Within DFT (r2SCAN), an O atom (bonded to 1 In, 1 Ga and 2 Zn; 2.73 Å from the defect) at an O vacancy holding one H (charge -1; as H on metal; the missing O was bonded to 2 In, 1 Ga and 1 Zn; nearest metals Zn at 1.9 Å, In at 2.0 Å, In at 2.5 Å, Ga at 2.6 Å and Zn at 3.2 Å) in amorphous InGaZnO_x (In/Ga/Zn molar ratio 2/1/2) (remark: not checked against measurements; a learned potential made the glass; metals trap two of the electrons, and in HSE06 such forms are almost never as stable as charge +1; without the cell's charged background, about 0.2 eV higher per unit of positive charge; with the core hole its sign may differ) is found to have an initial-state O 1s core-level shift (CLS) from the mean O binding energy in the defect-free film of 0.34 eV and an initial-state chemical shift of the O 1s XPS binding energy from the same atom's defect-free value of 0.10 eV. ReAl6 (Cmcm) (grain-boundary-free, perfectly rough surfaces (p = 0), orientationally averaged) was studied in r2SCAN + a Boltzmann size-effect model (remark: not checked against measurements; its bulk resistivity comes from a calculation that missed its lab check), where its 295 K resistivity of a square nanowire, 5 nm × 5 nm cross-section equals 124 uOhm cm, its 295 K resistivity of a square nanowire, 10 nm × 10 nm cross-section equals 89.0 uOhm cm, its 295 K resistivity of a square nanowire, 20 nm × 20 nm cross-section equals 71.5 uOhm cm and its 295 K resistivity of a square nanowire, 50 nm × 50 nm cross-section equals 61.5 uOhm cm. Within RPBE//rev-vdW-DF2, the reaction CH2C(C)CH* → CH2CC* + CH* on N-terminated ε-TaN(10-11) (remark: not checked against measurements) is found to have a reaction energy with each species adsorbed separately of -1.45 eV. O_i in an m-HfO2(010) stack with Pt(111) electrodes on both sides (in monoclinic HfO2, 9.6 Å from the outermost electrode plane at interface 2, 9.4×10¹³ cm⁻²) was studied in LAK (remark: one site in one model; a lone defect's would differ; includes a false magnetism of the electrode; far spins add noise; only one void was searched; not checked against measurements), where its defect formation energy for electrons exchanged with the electrode Fermi level, with respect to O2 molecules equals 0.73 eV.